First-principles data

formula & space group & system & method & remark & CH₃ adsorption energy using the revised PBE functional of Hammer, Hansen and Nørskov [eV] \\
\hline
PrNi2GeP & P4/nmm & (103) surface, slab: large & RPBE & - & 0.35 \\
Rh₂Mg₃Pr₄(001) surface & P2/m & slab: large & RPBE & - & 0.63 \\
Ru₃Ba₂O₁₀(001) surface & C2/m & - & RPBE & relaxed again into space group P-1 & 0.45 \\
CrB-type TaB & - & - & RPBE & −0.12 eV on another face & 0.37 \\